Simulation summary

vanadium aluminum carbide [P6₃/mmc], V_Al–B complex, B adjacent to 6 V and 6 Al, including the cost of creating the vacancy, alpha-rhombohedral boron as B source, elemental reservoir for the removed Al
functional: r2SCAN
remark: not checked against measurements
dissolution energy neglecting zero-point vibrations: 2.24 eV

Ti5Si3 [P63/mcm], K on Ti's site, the lowest of the inequivalent sites
functional: r2SCAN
remark: not checked against measurements
solution energy of K relative to bulk K and bulk Ti: 5.35 eV

molybdenum [Im3̄m], Y on a lattice site (YMo)
functional: r2SCAN
remark: not checked against measurements
solution energy of Y relative to bulk Y: 1.60 eV

titanium diboride [P6/mmm], Ta interstitial (Taᵢ)
functional: r2SCAN
remark: not checked against measurements; may not be converged with the cell's size; it pushes an atom of Ti off its site
solution energy of Ta relative to bulk Ta: 11.67 eV

Ni3Si [Pm-3m], Ti on Ni's site, rich limits set by the pure elements or spontaneous vacancies, ignoring other compounds
functional: optB86b-vdW on r2SCAN geometries
remark: not checked against measurements
defect formation energy of dissolved Ti, Ni-rich chemical potentials, bulk Ti reference: -0.15 eV
defect formation energy of dissolved Ti, Si-rich chemical potentials, bulk Ti reference: -0.75 eV

interstitially incorporated Ni in amorphous Ta₂O₅, charge state q = +1, electron chemical potential at midgap, average over the cells' most stable sites
functional: HSE06 on r2SCAN geometries
remark: not checked against measurements; a learned potential made the glass
solution energy with a gas-phase Ni atom as reference: -3.87 eV

TiSi2 [Fddd], Be on Ti's site
functional: PBEsol on r2SCAN geometries
remark: not checked against measurements
solution energy of Be relative to bulk Be and bulk Ti: 3.82 eV

IrAl [Pm-3m], Mg on Ir's site
functional: optB86b-vdW on r2SCAN geometries
remark: not checked against measurements
solution energy of Mg relative to bulk Mg and bulk Ir: 1.83 eV